DFT results

Crystal, System, Theory, Remark, Bader charge of the attacked C [e], Bader charge of the double bond's other C [e], Bader charge of the molecule's Br [e], Bader charge of the transferred H [e]
hydrogenated amorphous carbon (a-C:H) with 36% H (modelled as C96H54), "reaction C=C + HBr → C(Br)-CH of one molecule with one C=C bond, at one 1.34 Å bond picked as typical, with the attacked C bonded to 1 H and 2 C, and the double bond's other C to 3 C at angles of 113° and 127° to the bond, in the product", r2SCAN+rVV10, the glass is a bond-switching model, 0.00, 0.00, -0.15, 0.06